Relaxed structures from a DFT study of interstitial N in Ga7AlAs8 (F-43m)

They can include metastable forms and reference structures, such as a clean host or a free molecule. Learned potentials proposed many of the starting structures, and made any amorphous part.

A periodic cell (Al4As32Ga28N, charge -3), relaxed in r2SCAN with forces of up to 0.18 eV/Å left:
65
Lattice="0 11.3396 0 -11.3396 0 0 0 0 11.3396" pbc="T T T"
Al -5.707 0.013 0.019
Ga -8.462 2.785 0.019
Al -0.032 5.683 0.034
Ga -2.792 8.459 0.043
Ga -0.002 11.337 0.003
As -4.25 4.254 1.251
As -1.425 1.421 1.427
As -9.918 4.237 1.366
As -7.084 7.08 1.425
As -9.929 9.913 1.42
As -4.246 9.926 1.37
As -7.002 1.484 1.476
As -1.512 6.971 1.513
Ga -8.476 0.039 2.783
Ga -11.276 2.823 2.831
Ga -8.573 5.669 2.819
Ga -0.042 8.459 2.793
Ga -5.675 8.576 2.822
Ga -2.829 11.281 2.831
Ga -5.407 3.132 3.114
Ga -3.118 5.426 3.118
As -4.247 1.271 4.247
As -9.925 7.122 4.246
As -7.123 9.937 4.242
As -1.367 9.926 4.246
As -9.926 1.367 4.256
As -7.273 4.26 4.253
N -4.294 4.301 4.295
As -1.251 4.253 4.251
As -4.265 7.287 4.266
Ga -3.113 3.131 5.409
Al -5.376 5.387 5.377
Al -0.017 0.014 5.707
Ga -8.565 2.824 5.671
Ga -11.279 5.674 5.68
Ga -8.45 8.46 5.683
Ga -2.82 8.576 5.676
Ga -5.672 11.296 5.671
As -1.475 1.485 7.002
As -6.968 6.987 6.97
As -7.079 1.427 7.08
As -9.919 4.252 7.127
As -1.425 7.079 7.084
As -9.906 9.903 7.076
As -4.243 9.936 7.122
As -4.254 4.261 7.274
Ga -2.784 0.037 8.475
Ga -0.018 2.785 8.464
Ga -8.456 5.714 8.456
Ga -11.335 8.499 8.506
Ga -5.683 8.461 8.451
Ga -8.497 11.332 8.496
Ga -5.67 2.823 8.566
Ga -2.818 5.668 8.575
As -9.917 1.407 9.919
As -4.254 1.365 9.928
As -1.364 4.237 9.921
As -7.127 4.252 9.918
As -9.925 7.069 9.925
As -4.245 7.122 9.926
As -7.077 9.904 9.907
As -1.42 9.913 9.929
Ga -2.83 2.822 11.277
Ga -5.681 5.675 11.279
Ga -8.506 8.499 11.335

A periodic cell (Al4As32Ga28N, charge -1), relaxed in r2SCAN with forces of up to 0.27 eV/Å left:
65
Lattice="0 11.3396 0 -11.3396 0 0 0 0 11.3396" pbc="T T T"
Ga -2.84 8.461 0.008
Al -0.072 5.657 0.055
As -4.277 4.149 1.337
As -4.236 9.979 1.334
As -7.13 1.352 1.37
As -1.403 1.41 1.384
As -9.928 4.246 1.409
As -7.067 7.076 1.415
As -9.941 9.879 1.406
As -1.539 7.013 1.521
Ga -5.713 8.661 2.735
Ga -8.567 0.002 2.83
Ga -2.83 0.012 2.809
Ga -11.306 2.794 2.829
Ga -5.715 2.78 2.776
Ga -8.497 5.651 2.831
Ga -0.024 8.458 2.825
Ga -2.922 5.431 2.897
As -4.26 1.41 4.23
As -7.121 4.181 4.215
N -4.207 5.862 4.17
As -9.919 7.069 4.244
As -7.142 9.977 4.229
As -1.352 9.98 4.213
As -9.924 1.409 4.263
As -1.363 4.155 4.257
As -4.595 7.649 4.572
Al -5.467 5.498 5.439
Ga -0.002 5.643 5.648
Ga -5.678 0.007 5.659
Ga -8.518 2.832 5.666
Ga -2.814 2.785 5.684
Ga -8.437 8.438 5.665
Ga -2.755 8.658 5.684
Al -11.296 11.322 5.676
As -7.025 6.932 7.005
As -1.434 7.079 7.044
As -7.099 1.414 7.085
As -1.397 1.365 7.099
As -9.931 4.247 7.093
As -4.239 4.191 7.099
As -9.896 9.864 7.072
As -4.246 9.975 7.118
Ga -5.68 8.438 8.415
Ga -2.846 0.003 8.538
Ga -5.681 2.834 8.5
Ga -0.002 2.823 8.497
Ga -8.516 5.703 8.499
Ga -2.845 5.652 8.477
Ga -0.003 8.471 8.491
Ga -8.506 11.306 8.49
As -9.926 1.394 9.912
As -4.279 1.405 9.901
As -1.423 4.246 9.91
As -7.107 4.25 9.913
As -4.257 7.071 9.9
As -7.09 9.86 9.875
As -1.426 9.882 9.92
As -9.98 7.052 9.958
Ga -8.513 2.829 11.323
Ga -2.843 2.789 11.281
Ga -5.664 5.647 11.322
Ga -8.511 8.469 11.323
Al -5.696 11.319 11.272
Ga -0.002 11.302 11.323

A periodic cell (Al4As32Ga28N, charge +1), relaxed in r2SCAN with forces of up to 0.36 eV/Å left:
65
Lattice="0 11.3396 0 -11.3396 0 0 0 0 11.3396" pbc="T T T"
Ga -11.338 0 0.002
Ga -2.828 8.514 0.006
As -7.105 1.343 1.29
As -10 4.232 1.292
As -4.19 4.281 1.312
As -7.062 7.119 1.34
As -1.394 1.409 1.441
As -1.45 7.092 1.446
As -9.926 9.946 1.44
As -4.25 9.886 1.453
Ga -5.511 2.658 2.566
Ga -8.716 5.818 2.606
Ga -8.481 0.031 2.837
Ga -11.309 2.851 2.839
Ga -0.022 8.524 2.838
Ga -2.827 11.328 2.845
Ga -2.874 5.67 2.867
Ga -5.667 8.455 2.876
As -7.163 4.182 3.5
As -4.259 1.423 4.25
As -1.415 4.25 4.243
As -7.087 9.923 4.244
As -9.784 1.55 4.276
As -4.383 6.946 4.335
As -9.94 7.099 4.26
As -1.417 9.929 4.276
N -6.996 4.238 5.272
Al -11.285 0.05 5.653
Ga -2.826 2.844 5.665
Ga -0.018 5.669 5.665
Ga -8.493 8.514 5.667
Ga -2.887 8.454 5.663
Ga -5.673 11.333 5.66
Ga -8.375 2.966 5.89
Al -5.813 5.496 5.881
As -1.405 1.42 7.065
As -4.197 4.223 7.144
As -9.961 4.305 7.143
As -7.104 7.125 7.123
As -1.419 7.091 7.081
As -9.919 9.93 7.07
As -4.252 9.924 7.076
As -7.039 1.374 7.153
Ga -5.605 2.804 8.541
Ga -0.011 2.83 8.499
Ga -8.529 5.734 8.534
Ga -2.817 5.675 8.508
Ga -5.665 8.516 8.499
Ga -0.001 8.522 8.489
Ga -8.514 11.322 8.506
Ga -2.813 11.335 8.483
As -9.936 1.405 9.901
As -4.214 1.373 9.947
As -7.084 4.254 9.876
As -1.41 4.261 9.899
As -9.955 7.122 9.948
As -4.233 7.107 9.906
As -7.076 9.918 9.906
As -1.413 9.924 9.918
Ga -8.502 2.839 11.264
Ga -2.769 2.813 11.307
Ga -5.665 5.67 11.266
Al -0.069 5.707 11.312
Ga -8.522 8.558 11.322
Al -5.63 11.265 11.315

A periodic cell (Al4As32Ga28N, charge +1, atomic moments summing to 1.2 μB), relaxed in r2SCAN with forces of up to 0.30 eV/Å left:
65
Lattice="0 11.3396 0 -11.3396 0 0 0 0 11.3396" pbc="T T T"
Ga -11.337 0.001 0.005
Ga -2.832 8.507 -0.001
As -7.088 1.346 1.309
As -9.991 4.248 1.312
As -4.181 4.278 1.329
As -7.059 7.156 1.33
As -1.443 7.09 1.439
As -4.249 9.893 1.442
As -1.381 1.421 1.452
As -9.917 9.955 1.45
Ga -5.466 2.641 2.558
Ga -8.699 5.876 2.558
Ga -0.015 8.521 2.831
Ga -2.82 11.326 2.831
Ga -8.49 0.053 2.858
Ga -11.285 2.847 2.863
Ga -2.863 5.672 2.866
Ga -5.668 8.474 2.868
As -7.183 4.158 3.472
As -1.409 4.252 4.246
As -7.088 9.93 4.246
As -4.245 1.413 4.256
As -9.795 1.54 4.326
As -4.39 6.947 4.318
As -9.927 7.093 4.254
As -1.422 9.918 4.266
N -7.055 4.239 5.268
Al -11.299 0.036 5.649
Ga -2.89 8.446 5.645
Ga -2.823 2.847 5.669
Ga -0.006 5.662 5.666
Ga -8.493 8.516 5.667
Ga -5.676 11.332 5.665
Al -5.835 5.496 5.839
Ga -8.381 2.947 5.905
As -1.407 1.417 7.07
As -4.226 4.221 7.13
As -7.117 7.108 7.121
As -1.421 7.088 7.075
As -9.92 9.929 7.073
As -4.248 9.918 7.072
As -7.029 1.376 7.169
As -9.954 4.308 7.163
Ga -0.008 2.822 8.5
Ga -2.828 5.671 8.491
Ga -5.666 8.507 8.483
Ga -0.008 8.522 8.482
Ga -8.516 11.325 8.504
Ga -2.813 11.33 8.481
Ga -5.606 2.802 8.557
Ga -8.532 5.732 8.556
As -9.931 1.407 9.913
As -7.082 4.255 9.898
As -1.418 4.258 9.89
As -4.239 7.101 9.901
As -7.076 9.914 9.888
As -1.413 9.924 9.927
As -4.204 1.37 9.956
As -9.964 7.132 9.955
Ga -8.5 2.838 11.285
Ga -2.763 2.807 11.307
Ga -5.663 5.674 11.28
Al -0.071 5.696 11.304
Ga -8.528 8.575 11.306
Al -5.641 11.263 11.304

A periodic cell (Al4As32Ga28N, charge +3), relaxed in r2SCAN with forces of up to 0.19 eV/Å left:
65
Lattice="0 11.3396 0 -11.3396 0 0 0 0 11.3396" pbc="T T T"
Al -11.325 5.649 0.006
Al -5.66 11.324 0.004
As -4.193 4.204 1.284
As -7.113 7.118 1.292
As -7.083 1.396 1.401
As -1.391 1.383 1.433
As -9.921 4.221 1.403
As -1.4 7.086 1.403
As -9.932 9.927 1.426
As -4.219 9.913 1.398
Ga -5.539 2.752 2.664
Ga -2.759 5.551 2.685
Ga -8.564 5.763 2.671
Ga -5.755 8.556 2.683
Ga -8.504 0.003 2.817
Ga -11.309 2.803 2.826
Ga -0.005 8.498 2.822
Ga -2.817 11.305 2.827
As -6.928 4.38 3.904
As -4.447 6.864 3.999
As -4.237 1.415 4.24
As -1.41 4.241 4.242
As -9.899 7.079 4.238
As -7.072 9.906 4.236
As -9.855 1.449 4.27
As -1.479 9.831 4.269
N -5.706 5.596 4.605
Ga -2.823 2.831 5.644
Ga -8.351 2.957 5.604
Ga -11.321 5.657 5.626
Ga -8.487 8.499 5.639
Ga -5.659 11.332 5.628
Al 0 11.314 5.649
Ga -2.955 8.353 5.675
Al -5.58 5.735 6.386
As -7.041 1.438 7.049
As -9.872 4.271 7.043
As -1.399 1.409 7.054
As -1.418 7.038 7.069
As -9.906 9.915 7.053
As -4.275 9.89 7.068
As -4.105 4.145 7.295
As -7.178 7.204 7.286
Ga -8.501 0.023 8.439
Ga -11.283 2.813 8.437
Ga -0.004 8.509 8.438
Ga -2.801 11.305 8.439
Ga -5.663 2.756 8.568
Ga -8.564 5.65 8.568
Ga -2.722 5.66 8.601
Ga -5.661 8.58 8.592
As -4.218 1.331 9.923
As -9.906 1.406 9.898
As -7.087 4.23 9.925
As -1.317 4.206 9.932
As -9.982 7.096 9.928
As -4.224 7.092 9.919
As -1.402 9.908 9.899
As -7.103 9.993 9.93
Ga -2.754 2.75 11.248
Ga -8.56 8.562 11.248
Ga -8.501 2.811 11.315
Ga -5.656 5.662 11.27
Ga -2.808 8.499 11.313
Ga -11.328 11.332 11.294

A periodic cell (Al4As32Ga28N, charge -2, atomic moments summing to 0.7 μB), relaxed in r2SCAN with forces of up to 0.24 eV/Å left:
65
Lattice="0 11.3396 0 -11.3396 0 0 0 0 11.3396" pbc="T T T"
Al -5.693 0.022 0.018
Ga -8.467 2.802 0.01
Al -0.033 5.7 0.035
Ga -2.791 8.455 0.029
As -4.257 4.253 1.296
As -1.418 1.417 1.419
As -9.926 4.244 1.369
As -7.083 7.094 1.413
As -9.923 9.918 1.422
As -4.24 9.923 1.361
As -7.012 1.489 1.476
As -1.511 6.98 1.512
Ga -8.488 0.046 2.797
Ga -11.297 2.83 2.825
Ga -8.56 5.678 2.794
Ga -0.027 8.453 2.79
Ga -5.677 8.579 2.812
Ga -2.812 11.269 2.815
Ga -5.441 3.035 3.083
Ga -3.129 5.451 3.127
As -4.247 1.235 4.247
As -7.238 4.274 4.243
As -9.921 7.099 4.245
As -7.132 9.931 4.239
As -1.357 9.922 4.24
As -9.928 1.396 4.256
N -4.32 4.266 4.322
As -1.3 4.251 4.258
As -4.273 7.291 4.274
Ga -3.085 3.033 5.447
Al -5.397 5.419 5.402
Al -0.017 0.024 5.693
Ga -8.539 2.825 5.671
Ga -11.295 5.674 5.685
Ga -8.459 8.455 5.685
Ga -2.809 8.58 5.676
Ga -5.682 11.274 5.681
As -1.476 1.489 7.013
As -6.978 6.99 6.979
As -7.078 1.418 7.079
As -9.909 4.257 7.113
As -1.412 7.094 7.083
As -9.91 9.912 7.071
As -4.238 9.931 7.13
As -4.244 4.274 7.246
Ga -2.798 0.045 8.488
Ga -5.672 2.824 8.544
Ga -0.008 2.803 8.467
Ga -8.462 5.721 8.461
Ga -11.326 8.511 8.507
Ga -5.684 8.456 8.459
Ga -8.497 11.327 8.497
Ga -2.792 5.679 8.562
As -9.915 1.404 9.916
As -4.255 1.393 9.93
As -1.366 4.245 9.927
As -7.115 4.257 9.91
As -9.926 7.076 9.926
As -4.244 7.101 9.922
As -7.07 9.911 9.91
As -1.422 9.917 9.922
Ga -2.823 2.83 11.296
Ga -5.686 5.675 11.293
Ga -8.508 8.511 11.327
Ga -11.337 11.331 11.336

A periodic cell (Al4As32Ga28N, atomic moments summing to 0.6 μB), relaxed in r2SCAN with forces of up to 0.28 eV/Å left:
65
Lattice="0 11.3396 0 -11.3396 0 0 0 0 11.3396" pbc="T T T"
Al -0.046 5.651 0.03
Ga -2.838 8.448 0.011
As -4.233 9.965 1.345
As -7.136 1.351 1.353
As -1.411 1.404 1.392
As -9.93 4.239 1.406
As -4.294 4.162 1.365
As -7.086 7.065 1.42
As -9.95 9.865 1.4
As -1.533 6.994 1.511
Ga -5.819 8.715 2.699
Ga -8.593 0.018 2.802
Ga -2.836 0.01 2.818
Ga -11.336 2.811 2.821
Ga -5.726 2.756 2.774
Ga -8.509 5.64 2.834
Ga -0.033 8.443 2.819
Ga -2.946 5.439 2.919
As -9.955 1.41 4.246
As -4.258 1.411 4.234
As -7.137 4.149 4.207
N -4.243 5.982 4.208
As -9.922 7.067 4.243
As -7.173 10.018 4.231
As -1.365 9.963 4.214
As -1.389 4.169 4.272
As -4.484 7.761 4.465
Al -5.474 5.409 5.447
Ga -0.004 5.651 5.647
Ga -8.448 8.454 5.64
Ga -5.68 0.023 5.66
Ga -8.534 2.801 5.661
Ga -2.8 2.761 5.699
Al -11.297 11.308 5.675
Ga -2.715 8.71 5.801
As -6.94 6.981 6.919
As -7.11 1.403 7.09
As -1.383 1.353 7.11
As -9.926 4.242 7.072
As -4.227 4.157 7.113
As -1.433 7.063 7.07
As -9.897 9.853 7.071
As -4.257 10.01 7.15
Ga -8.453 5.666 8.437
Ga -5.662 8.449 8.433
Ga -11.334 2.824 8.5
Ga -5.68 2.805 8.506
Ga -2.849 5.638 8.494
Ga -11.335 8.463 8.5
Ga -8.51 11.292 8.493
Ga -2.83 0.016 8.568
As -9.929 1.384 9.907
As -4.268 1.412 9.927
As -7.086 4.244 9.908
As -1.421 4.238 9.916
As -9.929 7.035 9.911
As -4.259 7.064 9.905
As -7.09 9.851 9.878
As -1.421 9.873 9.93
Ga -8.52 2.828 11.308
Ga -2.841 2.806 11.311
Ga -5.666 5.653 11.328
Ga -8.514 8.459 11.315
Al -5.694 11.309 11.273
Ga -0.004 11.301 11.327

A periodic cell (Al4As32Ga28N, charge +2, atomic moments summing to 0.6 μB), relaxed in r2SCAN with forces of up to 0.37 eV/Å left:
65
Lattice="0 11.3396 0 -11.3396 0 0 0 0 11.3396" pbc="T T T"
Ga -11.337 0 0.003
Ga -2.829 8.511 0.002
As -7.1 1.346 1.297
As -10.001 4.235 1.295
As -4.197 4.287 1.332
As -7.055 7.123 1.345
As -1.448 7.093 1.445
As -1.393 1.408 1.454
As -9.926 9.949 1.457
As -4.249 9.885 1.452
Ga -5.482 2.629 2.565
Ga -8.744 5.859 2.575
Ga -8.475 0.033 2.841
Ga -11.305 2.853 2.841
Ga -0.029 8.526 2.837
Ga -2.823 11.316 2.84
Ga -2.862 5.674 2.87
Ga -5.663 8.462 2.877
As -7.189 4.163 3.469
As -1.413 4.248 4.247
As -7.083 9.923 4.248
As -4.247 1.414 4.255
As -9.779 1.555 4.281
As -4.375 6.952 4.331
As -9.943 7.102 4.264
As -1.415 9.929 4.282
N -7.016 4.263 5.235
Al -11.282 0.052 5.657
Ga -2.823 2.844 5.667
Ga -0.018 5.665 5.664
Ga -8.492 8.515 5.665
Ga -2.886 8.452 5.661
Ga -5.67 11.328 5.659
Ga -8.368 2.969 5.889
Al -5.811 5.51 5.862
As -1.405 1.421 7.071
As -4.208 4.222 7.138
As -7.111 7.118 7.123
As -1.42 7.089 7.083
As -9.917 9.927 7.073
As -4.252 9.919 7.082
As -7.027 1.373 7.158
As -9.961 4.31 7.154
Ga -5.601 2.806 8.543
Ga -0.01 2.819 8.502
Ga -8.526 5.733 8.538
Ga -2.821 5.672 8.499
Ga -5.666 8.51 8.492
Ga -0.006 8.525 8.482
Ga -8.52 11.324 8.502
Ga -2.809 11.33 8.477
As -9.934 1.403 9.912
As -7.084 4.252 9.884
As -1.42 4.26 9.909
As -9.961 7.126 9.949
As -4.232 7.106 9.905
As -7.073 9.914 9.908
As -1.412 9.924 9.93
As -4.21 1.365 9.95
Ga -8.5 2.838 11.267
Ga -2.771 2.795 11.307
Ga -5.665 5.67 11.259
Al -0.073 5.711 11.307
Ga -8.54 8.568 11.314
Al -5.628 11.261 11.313

A periodic cell (Al4As32Ga28N, charge +1), relaxed in r2SCAN with forces of up to 0.16 eV/Å left:
65
Lattice="0 11.3396 0 -11.3396 0 0 0 0 11.3396" pbc="T T T"
Ga -8.469 2.833 0.01
Ga -2.855 2.829 0.016
Al -11.303 5.669 0.016
As -1.397 7.123 1.34
As -1.412 1.424 1.409
As -9.903 4.245 1.411
As -4.245 4.291 1.436
As -7.076 7.095 1.413
As -9.892 9.941 1.39
As -4.247 9.93 1.409
As -7.046 1.48 1.477
Ga -8.483 0.015 2.821
Ga -2.862 0.05 2.822
Ga -11.318 2.828 2.822
Ga -2.726 5.678 2.767
Ga -8.585 5.761 2.79
Ga -5.668 8.516 2.821
Ga -0.042 8.567 2.77
Ga -5.669 2.991 2.961
As -4.066 7.19 4.15
As -9.925 1.395 4.24
As -1.378 4.247 4.236
As -10.017 7.14 4.196
As -7.076 9.924 4.242
As -1.396 9.998 4.213
As -4.256 1.464 4.282
As -7.36 4.403 4.417
Ga -8.582 8.543 5.573
Ga -5.667 0.007 5.661
Ga -8.604 2.772 5.736
Ga -2.698 2.759 5.664
Ga -11.331 5.672 5.664
Al -4.966 5.659 5.697
Ga -2.723 8.572 5.658
Al -11.303 11.32 5.667
N -6.729 5.465 5.856
As -7.357 6.908 6.923
As -4.246 9.901 7.043
As -1.367 1.341 7.113
As -7.076 1.428 7.082
As -10 4.212 7.123
As -1.377 7.1 7.091
As -9.901 9.923 7.09
As -3.993 4.133 7.207
Ga -5.665 8.374 8.342
Ga -5.664 2.848 8.491
Ga -11.319 8.515 8.508
Ga -8.467 11.325 8.502
Ga -2.856 11.32 8.508
Ga -0.012 2.779 8.555
Ga -8.601 5.596 8.563
Ga -2.696 5.671 8.58
As -9.876 1.397 9.938
As -4.259 1.416 9.921
As -7.075 4.255 9.913
As -9.926 7.092 9.934
As -4.254 7.054 9.873
As -7.044 9.857 9.854
As -1.413 9.927 9.915
As -1.364 4.221 9.995
Ga -11.332 0.004 11.332
Ga -5.665 5.676 11.333
Ga -8.483 8.509 11.315
Ga -2.862 8.515 11.289
Al -5.666 11.338 11.337

A periodic cell (Al4As32Ga28N, atomic moments summing to 0.6 μB), relaxed in r2SCAN with forces of up to 0.29 eV/Å left:
65
Lattice="0 11.3396 0 -11.3396 0 0 0 0 11.3396" pbc="T T T"
Ga -2.756 2.853 0.01
Ga -5.629 5.67 0.002
Ga -2.83 8.514 0.005
Ga -11.323 11.302 -0.001
Al -11.119 5.894 0.206
As -10.078 3.554 1.238
As -7.005 1.35 1.437
As -1.471 1.307 1.433
As -4.217 4.253 1.415
As -7.015 7.147 1.375
As -9.892 9.904 1.409
As -4.247 9.908 1.412
N -9.911 5.348 1.462
As -1.426 7.166 1.452
Ga -8.588 5.891 2.725
Ga -5.671 2.873 2.829
Ga -2.809 5.684 2.825
Ga -5.633 8.507 2.838
Ga -8.486 11.31 2.834
Ga -0.014 8.569 2.874
Ga -2.89 11.301 2.858
Ga -0.121 2.619 2.972
As -7.181 4.312 4.142
As -9.897 1.336 4.315
As -4.259 1.438 4.255
As -1.396 4.254 4.252
As -4.242 7.073 4.256
As -9.932 7.162 4.291
As -7.059 9.911 4.258
As -1.433 9.959 4.297
Ga -8.49 2.854 5.639
Al -5.693 5.652 5.629
Ga -5.655 0.006 5.668
Ga -2.818 2.839 5.677
Ga -11.308 5.676 5.67
Ga -8.481 8.511 5.687
Ga -2.83 8.492 5.676
Al -0.003 11.332 5.736
As -7.062 1.441 7.067
As -1.388 1.463 7.127
As -9.901 4.253 7.088
As -4.224 4.268 7.083
As -7.06 7.08 7.082
As -1.404 7.077 7.09
As -9.907 9.901 7.08
As -4.232 9.931 7.085
Ga -8.463 11.297 8.434
Ga -2.813 0.016 8.502
Ga -5.626 2.842 8.498
Ga -8.49 5.678 8.499
Ga -11.327 8.506 8.492
Ga -5.626 8.489 8.493
Ga -11.291 2.867 8.567
Ga -2.754 5.642 8.56
As -9.886 1.312 9.857
As -4.201 1.446 9.93
As -7.058 4.258 9.916
As -9.873 7.147 9.883
As -4.215 7.076 9.92
As -1.411 9.913 9.911
As -7.016 9.954 9.881
As -1.242 4.332 10.079
Ga -8.334 2.623 11.191
Ga -8.436 8.546 11.286
Al -5.6 11.331 11.325

A periodic cell (Al4As32Ga28N, charge -1), relaxed in r2SCAN with forces of up to 0.23 eV/Å left:
65
Lattice="0 11.3396 0 -11.3396 0 0 0 0 11.3396" pbc="T T T"
Ga -2.819 2.819 0
Ga -5.665 5.671 0.004
Ga -2.825 8.559 0.009
As -7.103 1.387 1.361
As -1.395 1.397 1.411
As -9.896 4.258 1.413
As -4.233 4.252 1.408
As -7.089 7.095 1.411
As -1.373 7.115 1.359
As -9.917 9.916 1.394
As -4.25 9.922 1.419
Ga -11.28 2.825 2.792
Ga -5.683 2.798 2.771
Ga -8.496 5.669 2.833
Ga -2.776 5.702 2.785
Ga -11.324 8.502 2.827
Ga -5.668 8.513 2.83
Ga -8.493 11.328 2.821
Ga -2.825 11.308 2.815
As -1.331 4.257 4.142
As -9.907 1.401 4.246
As -4.272 1.358 4.16
As -7.081 4.224 4.187
As -9.916 7.093 4.25
As -4.224 7.109 4.183
As -1.404 9.915 4.25
As -7.098 9.916 4.254
Ga -2.889 2.91 5.437
Al -5.412 5.439 5.496
Ga -8.476 2.837 5.642
Ga -11.336 5.658 5.646
Al -0.046 0.049 5.664
Ga -8.502 8.496 5.7
Ga -2.833 8.483 5.651
Ga -5.656 11.33 5.652
N -4.09 4.245 5.911
As -6.991 7.01 6.92
As -1.51 1.517 7.015
As -7.06 1.423 7.082
As -9.892 4.257 7.06
As -1.434 7.045 7.092
As -4.245 9.904 7.072
As -9.948 9.96 7.059
As -4.569 4.59 7.67
Ga -11.338 2.839 8.446
Ga -8.41 5.681 8.433
Ga -5.672 8.431 8.436
Ga -2.821 0.009 8.457
Ga -11.323 8.485 8.465
Ga -8.498 11.337 8.48
Ga -5.707 2.748 8.652
Ga -2.748 5.702 8.695
As -9.931 1.416 9.886
As -9.88 7.067 9.867
As -7.071 9.889 9.864
As -1.404 9.921 9.878
As -4.229 1.339 9.966
As -7.132 4.232 9.982
As -1.325 4.221 9.98
As -4.234 7.149 9.985
Ga -8.542 2.83 11.338
Al -11.27 5.677 11.332
Ga -8.497 8.501 11.299
Ga -11.334 11.332 11.306
Al -5.675 11.281 11.327

A periodic cell (Al4As32Ga28N, charge -1), relaxed in r2SCAN with forces of up to 0.27 eV/Å left:
65
Lattice="0 11.3396 0 -11.3396 0 0 0 0 11.3396" pbc="T T T"
Ga -5.641 5.669 0.001
Ga -2.823 8.493 -0.001
Ga -11.328 11.314 0
Al -11.102 5.82 0.229
As -10.231 3.622 1.04
As -1.466 1.315 1.441
As -4.209 4.259 1.414
As -7.005 7.143 1.399
As -1.405 7.152 1.441
As -9.887 9.913 1.411
As -4.236 9.894 1.401
As -6.972 1.337 1.451
N -9.887 5.387 1.52
Ga -5.653 2.871 2.834
Ga -2.78 5.675 2.826
Ga -8.577 5.877 2.762
Ga -5.615 8.504 2.838
Ga -8.468 11.311 2.842
Ga -2.886 11.304 2.839
Ga -0.012 2.631 2.895
Ga -0.002 8.56 2.871
As -7.178 4.303 4.144
As -1.346 4.228 4.222
As -9.876 1.339 4.323
As -4.242 1.439 4.259
As -4.23 7.062 4.256
As -9.922 7.179 4.311
As -7.049 9.9 4.268
As -1.428 9.963 4.285
Al -5.709 5.65 5.615
Ga -5.65 0.009 5.669
Ga -2.788 2.846 5.664
Ga -8.477 2.851 5.657
Ga -11.309 5.678 5.664
Ga -8.484 8.52 5.712
Ga -2.821 8.495 5.671
Al -11.336 11.336 5.728
As -4.261 4.254 7.041
As -7.067 1.425 7.083
As -1.377 1.465 7.13
As -9.903 4.253 7.091
As -7.064 7.074 7.089
As -1.416 7.071 7.085
As -9.919 9.905 7.096
As -4.232 9.929 7.087
Ga -2.809 0.017 8.502
Ga -5.635 2.837 8.503
Ga -2.824 5.623 8.509
Ga -8.491 5.668 8.514
Ga -11.329 8.484 8.501
Ga -5.647 8.501 8.498
Ga -8.499 11.314 8.462
Ga -11.315 2.895 8.588
As -9.893 1.349 9.883
As -4.195 1.448 9.934
As -7.07 4.235 9.936
As -9.883 7.117 9.905
As -4.237 7.08 9.907
As -1.409 9.908 9.912
As -7.04 9.957 9.892
As -1.317 4.394 10.01
Ga -8.359 2.644 11.303
Ga -2.734 2.872 11.338
Ga -8.439 8.523 11.304
Al -5.593 11.324 11.323

A periodic cell (Al4As32Ga28N, charge +1), relaxed in r2SCAN with forces of up to 0.25 eV/Å left:
65
Lattice="0 11.3396 0 -11.3396 0 0 0 0 11.3396" pbc="T T T"
Ga -2.764 2.879 -0.001
Ga -5.633 5.668 0.002
Ga -2.831 8.513 0.005
Al -11.119 5.899 0.173
As -7.024 1.347 1.437
As -1.437 1.344 1.401
As -9.925 3.527 1.421
As -4.224 4.253 1.415
N -9.902 5.31 1.41
As -7.019 7.156 1.363
As -1.424 7.152 1.447
As -9.895 9.9 1.408
As -4.237 9.924 1.414
Ga -8.594 5.916 2.735
Ga -5.676 2.87 2.821
Ga -2.816 5.682 2.821
Ga -5.627 8.511 2.847
Ga -8.489 11.294 2.835
Ga -0.022 8.566 2.862
Ga -2.864 11.328 2.865
Ga -0.123 2.622 3.044
As -7.184 4.302 4.139
As -9.888 1.3 4.343
As -4.261 1.442 4.252
As -1.411 4.257 4.265
As -4.239 7.072 4.256
As -9.955 7.158 4.295
As -7.06 9.908 4.261
As -1.435 9.947 4.29
Ga -8.495 2.857 5.643
Al -5.693 5.659 5.628
Ga -5.656 0.008 5.667
Ga -2.837 2.842 5.684
Ga -11.321 5.673 5.68
Ga -8.486 8.508 5.686
Ga -2.834 8.493 5.677
Al -0.02 11.308 5.746
As -7.059 1.449 7.064
As -1.407 1.449 7.112
As -9.91 4.251 7.085
As -4.223 4.276 7.093
As -7.059 7.081 7.078
As -1.399 7.086 7.091
As -9.903 9.9 7.086
As -4.232 9.934 7.082
Ga -8.45 11.301 8.432
Ga -2.822 0.017 8.506
Ga -5.625 2.849 8.498
Ga -11.312 2.856 8.535
Ga -8.491 5.678 8.484
Ga -11.33 8.513 8.496
Ga -5.62 8.489 8.484
Ga -2.744 5.662 8.562
As -9.916 1.302 9.839
As -4.201 1.454 9.933
As -7.064 4.265 9.912
As -4.218 7.078 9.924
As -9.865 7.15 9.869
As -1.42 9.913 9.91
As -7.008 9.953 9.875
As -1.232 4.316 10.065
Ga -8.351 2.617 11.147
Ga -8.442 8.558 11.274
Ga -11.319 11.288 11.333
Al -5.602 11.336 11.317
